Calculated properties

monoclinic HfO2, oxygen–tungsten defect pair (O_i–W_Hf), charge +1, spin 1/2, about C1 symmetry, nucleus: W with 7 O at 1.87 to 2.29 Å, part of the defect, 3.72 Å from the atom with the most spin | HSE (remark: transition-metal guests' couplings missed their lab check; this charge is never the stable one; the isotropic part lacks core polarization; in a test radical the isotropic part was over 25% off the all-electron value) | anisotropic ¹⁸³W hyperfine coupling constant b (A∥ = a + 2b) -0.11 MHz
quartz (SiO2) (P3221), sodium–nitrogen defect pair (Na_i–N_O), charge +1, spin 1/2, about C1 symmetry, nucleus: Na with 5 O at 2.16 to 2.53 Å and 1 N at 2.43 Å, part of the defect, 2.43 Å from the atom with the most spin | PBEsol on HSE06 geometries | ²³Na NQCC -4.57 MHz | Voronoi spin population of the atom -0.001 electrons